First-principles data

Calculations on NbNiP [Pnma] with r2SCAN yield a Bader volume averaged over Nb sites of 13.0 Å³, a Bader volume averaged over Ni sites of 10.7 Å³ and a Bader volume averaged over P sites of 14.9 Å³.
With r2SCAN+rVV10, we obtain for Cs2Ag2MgBr6 [R-3m] a Bader volume averaged over Cs sites of 40.5 Å³, a Bader volume averaged over Ag sites of 22.8 Å³, a Bader volume averaged over Mg sites of 5.9 Å³ and a Bader volume averaged over Br sites of 38.5 Å³.
With r2SCAN, we obtain for YCuAuGe2 [I-4m2] a Bader volume averaged over Y sites of 16.2 Å³, a Bader volume averaged over Cu sites of 14.1 Å³, a Bader volume averaged over Au sites of 22.4 Å³ and a Bader volume averaged over Ge sites of 19.1 Å³.
With r2SCAN, we obtain for CaSc2Au4Al [R-3m] a Bader volume averaged over Ca sites of 13.3 Å³, a Bader volume averaged over Sc sites of 11.2 Å³, a Bader volume averaged over Au sites of 28.2 Å³ and a Bader volume averaged over Al sites of 9.3 Å³.
With r2SCAN, we obtain for MgRh2Al [P4/mmm] a Bader volume averaged over Mg sites of 5.0 Å³, a Bader volume averaged over Rh sites of 22.6 Å³ and a Bader volume averaged over Al sites of 5.3 Å³.
With r2SCAN, we obtain for Ti2NbPd [P4/mmm] a Bader volume averaged over Ti sites of 11.3 Å³, a Bader volume averaged over Nb sites of 19.9 Å³ and a Bader volume averaged over Pd sites of 22.2 Å³.
With r2SCAN, we obtain for molybdenum trioxide [Pm-3m] a Bader volume averaged over Mo sites of 8.4 Å³ and a Bader volume averaged over O sites of 14.6 Å³.
With r2SCAN, we obtain for BaSi2O2N2 [Pbcn] a Bader volume averaged over Ba sites of 23.1 Å³, a Bader volume averaged over Si sites of 3.0 Å³, a Bader volume averaged over O sites of 15.8 Å³ and a Bader volume averaged over N sites of 16.0 Å³.
With r2SCAN, we obtain for Ge2Ta2O8(SO4) [Cc] a Bader volume averaged over Ge sites of 7.9 Å³, a Bader volume averaged over Ta sites of 9.2 Å³, a Bader volume averaged over S sites of 3.5 Å³ and a Bader volume averaged over O sites of 16.8 Å³.
Calculations on TiSnGeO6 [P-31c] with r2SCAN yield a Bader volume averaged over Ti sites of 6.7 Å³, a Bader volume averaged over Sn sites of 10.1 Å³, a Bader volume averaged over Ge sites of 5.9 Å³ and a Bader volume averaged over O sites of 11.9 Å³.
With r2SCAN, we obtain for La8SnGe5 [I-4] a Bader volume averaged over La sites of 25.3 Å³, a Bader volume averaged over Sn sites of 41.4 Å³ and a Bader volume averaged over Ge sites of 36.4 Å³.
Calculations on Sc4CoGa12 [Im-3m] with r2SCAN yield a Bader volume averaged over Sc sites of 11.5 Å³, a Bader volume averaged over Co sites of 14.2 Å³ and a Bader volume averaged over Ga sites of 18.3 Å³.
Calculations on Mg3Ta6O11 [P-3m1] with r2SCAN yield a Bader volume averaged over Mg sites of 5.1 Å³, a Bader volume averaged over Ta sites of 11.9 Å³ and a Bader volume averaged over O sites of 13.6 Å³.
With r2SCAN, we obtain for In4Ga5Bi [Pmmn] a Bader volume averaged over In sites of 24.7 Å³, a Bader volume averaged over Ga sites of 20.9 Å³ and a Bader volume averaged over Bi sites of 32.9 Å³.
With r2SCAN, we obtain for Y4Pd3Ga [Pmm2] a Bader volume averaged over Y sites of 16.7 Å³, a Bader volume averaged over Pd sites of 28.9 Å³ and a Bader volume averaged over Ga sites of 28.0 Å³.
With r2SCAN+rVV10, we obtain for Cs2NaBAs2 [C2/m] a Bader volume averaged over Cs sites of 40.9 Å³, a Bader volume averaged over Na sites of 11.1 Å³, a Bader volume averaged over B sites of 16.3 Å³ and a Bader volume averaged over As sites of 44.8 Å³.
With r2SCAN+rVV10, we obtain for Cs7Cd3Br13 [I4/mcm] a Bader volume averaged over Cs sites of 39.2 Å³, a Bader volume averaged over Cd sites of 19.1 Å³ and a Bader volume averaged over Br sites of 41.7 Å³.
Calculations on MgRh6Si4 [P-6m2] with r2SCAN yield a Bader volume averaged over Mg sites of 6.2 Å³, a Bader volume averaged over Rh sites of 17.5 Å³ and a Bader volume averaged over Si sites of 10.8 Å³.
With r2SCAN+rVV10, we obtain for La4SiTeSe2 [P2/m] a Bader volume averaged over La sites of 23.9 Å³, a Bader volume averaged over Si sites of 36.7 Å³, a Bader volume averaged over Te sites of 40.4 Å³ and a Bader volume averaged over Se sites of 34.5 Å³.
With r2SCAN, we obtain for SrMn2C2 [I4/mmm] a Bader volume averaged over Sr sites of 17.8 Å³, a Bader volume averaged over Mn sites of 9.9 Å³ and a Bader volume averaged over C sites of 14.9 Å³.
Calculations on CaMnAgP [P4/nmm] with r2SCAN yield a Bader volume averaged over Ca sites of 14.4 Å³, a Bader volume averaged over Mn sites of 12.3 Å³, a Bader volume averaged over Ag sites of 26.2 Å³ and a Bader volume averaged over P sites of 27.1 Å³.
With r2SCAN+U, we obtain for SrNpBr6 [R-3] a Bader volume averaged over Sr sites of 20.2 Å³, a Bader volume averaged over Np sites of 19.6 Å³ and a Bader volume averaged over Br sites of 41.5 Å³.
With r2SCAN, we obtain for Zr4Ag3Au [P4mm] a Bader volume averaged over Zr sites of 18.4 Å³, a Bader volume averaged over Ag sites of 20.7 Å³ and a Bader volume averaged over Au sites of 24.0 Å³.
With r2SCAN+rVV10, we obtain for C16H16N2O4Zn [P2/c] a Bader volume averaged over N sites of 14.4 Å³, a Bader volume averaged over H sites of 6.1 Å³, a Bader volume averaged over Zn sites of 11.7 Å³, a Bader volume averaged over C sites of 10.0 Å³ and a Bader volume averaged over O sites of 17.8 Å³.
Calculations on Ca2FeSbO6 [P2_1/c] with r2SCAN+U yield a Bader volume averaged over Ca sites of 11.4 Å³, a Bader volume averaged over Fe sites of 7.5 Å³, a Bader volume averaged over Sb sites of 8.7 Å³ and a Bader volume averaged over O sites of 13.0 Å³.
With r2SCAN+rVV10, we obtain for NaTl2AlBr6 [P-3m1] a Bader volume averaged over Na sites of 9.1 Å³, a Bader volume averaged over Tl sites of 34.3 Å³, a Bader volume averaged over Al sites of 5.0 Å³ and a Bader volume averaged over Br sites of 36.9 Å³.
With r2SCAN, we obtain for Ti3Mn4Ga [P4/mmm] a Bader volume averaged over Ti sites of 11.3 Å³, a Bader volume averaged over Mn sites of 16.6 Å³ and a Bader volume averaged over Ga sites of 16.2 Å³.
Calculations on CaYPtZn [Amm2] with r2SCAN yield a Bader volume averaged over Ca sites of 14.6 Å³, a Bader volume averaged over Y sites of 17.8 Å³, a Bader volume averaged over Pt sites of 34.3 Å³ and a Bader volume averaged over Zn sites of 26.7 Å³.
With r2SCAN, we obtain for MgAu2Al [Fm-3m] a Bader volume averaged over Mg sites of 5.3 Å³, a Bader volume averaged over Au sites of 26.3 Å³ and a Bader volume averaged over Al sites of 8.7 Å³.
With r2SCAN+rVV10, we obtain for Ba3SrAs3 [P2_13] a Bader volume averaged over Ba sites of 28.5 Å³, a Bader volume averaged over Sr sites of 21.5 Å³ and a Bader volume averaged over As sites of 42.7 Å³.
Calculations on DyRh3C [Pm-3m] with r2SCAN yield a Bader volume averaged over Dy sites of 14.2 Å³, a Bader volume averaged over Rh sites of 16.4 Å³ and a Bader volume averaged over C sites of 7.7 Å³.
Calculations on Pt5Au3 [Cmmm] with r2SCAN yield a Bader volume averaged over Pt sites of 16.2 Å³ and a Bader volume averaged over Au sites of 15.9 Å³.